Simulation summary

| compound | space group | system | functional | remark | result |
|---|---|---|---|---|---|
| Ga$_{2}$Bi$_{2}$Se$_{5}$ | P$\bar{3}$m1 | - | LAK | - | near-Fermi-level density of states (DOS, window half-width ≈ 0.2 eV) 0.163 states/eV per atom |
| TiMoInC | P6$_{3}$mc | - | HISS | - | near-Fermi-level density of states (DOS, window half-width ≈ 0.2 eV) 0.289 states/eV per atom |
| Ag4Sn | C2/m | +2.4% biaxial strain in the (100) plane | HSE06 hybrid DFT | - | near-Fermi-level density of states (DOS, window half-width ≈ 0.2 eV) 0.215 states/eV per atom |
| silicon diselenide | P6$_{3}$/mmc | - | HISS | doubtful | near-Fermi-level density of states (DOS, window half-width ≈ 0.2 eV) 0.307 states/eV per atom |
| TaIrCuAl$_{5}$ | P3m1 | - | HSE06 hybrid DFT | - | near-Fermi-level density of states (DOS, window half-width ≈ 0.2 eV) 0.322 states/eV per atom |
| CaPt$_{2}$Al | P4/mmm | - | HSE06 hybrid DFT | - | near-Fermi-level density of states (DOS, window half-width ≈ 0.2 eV) 0.304 states/eV per atom |
| MgLa$_{2}$CrO$_{6}$ | R$\bar{3}$ | +1.6% (0001) biaxial strain | MS1 | - | near-Fermi-level density of states (DOS, window half-width ≈ 0.2 eV) 0.489 states/eV per atom; DOS spin polarization near E$_{F}$ 100 %; highest spin magnetic moment among all atomic sites 1.998 μB |
| K$_{2}$TaBr$_{6}$ | Fm$\bar{3}$m | -1.5% (001) biaxial strain | DFT-LDA | - | near-Fermi-level density of states (DOS, window half-width ≈ 0.2 eV) 0.905 states/eV per atom |